Q: What does transition-state theory on r²SCAN+rVV10 give for the reaction Ge2H6(g) + H* → GeH3* + GeH4(g) (exchange with a surface group; the molecule's Ge atom gives one of its own H atoms to the leaving group, and takes the surface's) at a surface Si atom on H-passivated Si(110) (1.25 nm² surface cell) (remark: not checked against measurements; a lower path may exist)?
A: The log rate (base 10, s⁻¹ per free site) with the gas at 1 Torr as the initial state, at 400 °C is -6.5, the log rate (base 10, s⁻¹ per free site) with the gas at 1 Torr as the initial state, at 600 °C is -4.2, the log rate (base 10, s⁻¹ per free site) with the gas at 1 Torr as the initial state, at 800 °C is -2.7, the log rate (base 10, s⁻¹ per free site) with the gas at 1 Torr as the initial state, at 1000 °C is -1.6 and the log10 k_ads→TS (k in s⁻¹) at 400 °C is 2.3.

Q: What does transition-state theory on RPBE//r²SCAN+rVV10 give for the etch step (*O)3SiF + HCl(g) → (*O)2SiClF + *OH (HCl breaking the Si-O back bond) on α-cristobalite SiO2(101) with 4.9 F per nm² (1.63 nm² cell) (remark: r2SCAN+rVV10 missed its lab check on barriers)?
A: The log10 of the rate of passage through the TS in s⁻¹ per free site from the gas-phase reactant at 1 Torr and 25 °C is -25.7, the log10 of the rate of passage through the TS in s⁻¹ per free site from the gas-phase reactant at 1 Torr and 250 °C is -13.7 and the log10 of the rate of passage through the TS in s⁻¹ per free site from the gas-phase reactant at 1 Torr and 600 °C is -7.2.

Task: estimate the transition-state theory on r²SCAN+rVV10 result for the reaction SiHCl3(g) → SiHCl2* + Cl* (dissociative adsorption) at the two atoms of one dimer (bare Ge and bare Ge) on otherwise H-terminated Si(001)-(2×1) (2.36 nm² surface cell) (remark: this method missed its lab check on barriers).
Answer: log rate (base 10, s⁻¹ per free site) with the gas at 1 Torr as the initial state, at 400 °C 0.7, log rate (base 10, s⁻¹ per free site) with the gas at 1 Torr as the initial state, at 600 °C 0.8, log rate (base 10, s⁻¹ per free site) with the gas at 1 Torr as the initial state, at 800 °C 1.0, log rate (base 10, s⁻¹ per free site) with the gas at 1 Torr as the initial state, at 1000 °C 1.1, log10 k_ads→TS (k in s⁻¹) at 400 °C 9.0 and log10 k_ads→TS (k in s⁻¹) at 600 °C 9.6